Calculated properties

- zinc blende gallium(III) arsenide, missing Ga atom adjacent to a N substitutional on As, charge -1, spin 1, about Cs symmetry, nucleus: As with 3 Ga at 2.44 to 2.46 Å, with the most spin, mean of 2 alike: hybrid DFT (HSE06) (remark: the isotropic part lacks core polarization; in a test radical the isotropic part was over 25% off the all-electron value) ⁷⁵As hyperfine principal component A1 (ordered by increasing magnitude) 124 MHz, intermediate-magnitude principal value of the ⁷⁵As hyperfine tensor 127 MHz, ⁷⁵As hyperfine principal component Azz (largest in magnitude) 349 MHz
- 4H-SiC (P63mc), As on Si's site next to O on C's site, 4H polytype, charge +2, spin 1/2, on the hexagonal site of C and the quasi-cubic site of Si, about Cs symmetry, nucleus: As with 3 C at 1.90 Å, part of the defect and with the most spin: hybrid DFT (HSE06) (remark: the isotropic part lacks core polarization; in a test radical the isotropic part was over 25% off the all-electron value) ⁷⁵As hyperfine principal component A1 (ordered by increasing magnitude) 820 MHz, intermediate-magnitude principal value of the ⁷⁵As hyperfine tensor 821 MHz, ⁷⁵As hyperfine principal component Azz (largest in magnitude) 1429 MHz
- carbon (C) (Fd-3m, #227), single vacancy adjacent to a substitutional As atom, charge 0, spin 1/2, about C2h symmetry, nucleus: As with 6 C at 1.99 to 2.02 Å, part of the defect, 2.01 Å from the atom with the most spin: hybrid DFT (HSE06) (remark: the isotropic part lacks core polarization; in a test radical the isotropic part was over 25% off the all-electron value) ⁷⁵As hyperfine principal component A1 (ordered by increasing magnitude) -206 MHz, intermediate-magnitude principal value of the ⁷⁵As hyperfine tensor -236 MHz, ⁷⁵As hyperfine principal component Azz (largest in magnitude) -250 MHz
- α-aluminium oxide, As substitutional on O, charge 0, spin 1/2, about C2 symmetry, nucleus: As with 4 Al at 2.15 to 2.28 Å, part of the defect and with the most spin: hybrid DFT (HSE06) (remark: the isotropic part lacks core polarization; in a test radical the isotropic part was over 25% off the all-electron value) ⁷⁵As hyperfine principal component A1 (ordered by increasing magnitude) -258 MHz, intermediate-magnitude principal value of the ⁷⁵As hyperfine tensor -260 MHz, ⁷⁵As hyperfine principal component Azz (largest in magnitude) 529 MHz
- α-quartz SiO2 (P3221), Al on Si's site next to As on Si's site, charge +1, spin 1/2, about C1 symmetry, nucleus: As with 4 O at 1.65 to 1.68 Å, part of the defect, 4.05 Å from the atom with the most spin: hybrid DFT (HSE06) (remark: HSE06, which gave the structure, may spread the hole too far; the isotropic part lacks core polarization; in a test radical the isotropic part was over 25% off the all-electron value) ⁷⁵As hyperfine principal component A1 (ordered by increasing magnitude) -0.99 MHz, intermediate-magnitude principal value of the ⁷⁵As hyperfine tensor -1.39 MHz, ⁷⁵As hyperfine principal component Azz (largest in magnitude) -1.55 MHz